Computed values

| crystal | system | method | remark | result |
|---|---|---|---|---|
| amorphous InGaZnO₄ with 6.9 OH groups/nm² | N atom (bonded to 2 C and Si, and to Ga of the surface) of intact adsorbed SiH3(NMe2), surface concentration Γ = 0.86 nm⁻² | HSE06 ΔSCF on r2SCAN+rVV10 geometries | its lab check passed, but had no case like this; one small patch, and a learned potential made the glass; the surface is metastable, as it has a lower form; partly dissociated, with a bond stretched by over 18% | core-level N 1s binding energy (from the vacuum level of the adsorbate-free surface, calibrated to one measured line) 403.72 eV |
| hydroxylated α-quartz SiO₂(0001) (9.7 geminal silanols/nm²) | etch step (*O)Si(OH)3 + H3PO4(g) → *OH + Si(OH)3(OPO(OH)2)(g) (H3PO4 breaking the last Si-O back bond; once the site has reacted with 1 H2O), supercell cross-section 1.44 nm² | HSE06-D3(BJ)//r2SCAN+rVV10 | not checked against measurements | adsorption energy before reaction (negative if bound) -1.18 eV; reaction energy (from the separated reactants to the separated products) 0.57 eV; reaction energy (from the separated reactants to the adsorbed products, before desorption) -0.89 eV; desorption energy of the gaseous product 1.46 eV |